Calculated properties

Compound	Symmetry	Case	Method	Electron affinity [eV]
PbCd3S4	Cm	(010)-oriented surface, 10.5 Å thin film	PBEsol	3.8
Zn2SnSiAs4	I-42m	(100)-oriented surface, 14.2 Å thin film	r2SCAN+D3(BJ)	4.8